r2SCAN ΔSCF on r2SCAN+rVV10 geometries run on amorphous Si3N4 bearing 4.3 NH2 groups and 4.3 NH groups per square nanometer, surface Si atom (bonded to 4 N; 3.5 Å below the adsorbate-free surface's top heavy atom) beside reacted HfBr4 (split into Br3Hf (on N) and Br (on Si)), 0.86 nm⁻² coverage (remark: its lab check passed, but had no case like this; one small patch, and a learned potential made the glass; the surface is metastable, as it has a lower form; other products may be lower) finished: BE(Si 2p3/2) relative to E_vac of the surface prior to adsorption (single-line experimental calibration) = 105.32 eV, Si 2p3/2 relative binding energy (substrate line set to zero) = 0.08 eV, Si 2p3/2 BE shift from the substrate line (initial-state part only) = 0.13 eV, relaxation contribution to the Si 2p3/2 chemical shift with respect to the substrate peak = -0.05 eV
HSE06 ΔSCF on r2SCAN+rVV10 geometries run on H/Si(100)-(2×1) (1 ML, one H per dimer atom), surface Si atom (bonded to 3 Si, and to Co of the adsorbate; 0.2 Å below the adsorbate-free surface's top heavy atom; one of 2 alike) beside the adsorbed product of the step Si-H* + CoCp2 → Si-Co(C5H5)* + CpH, 0.85 nm⁻² coverage (remark: its lab check passed, but had no case like this; the product may have lower forms) finished: BE(Si 2p3/2) relative to E_vac of the surface prior to adsorption (single-line experimental calibration) = 103.68 eV, Si 2p3/2 relative binding energy (substrate line set to zero) = -0.23 eV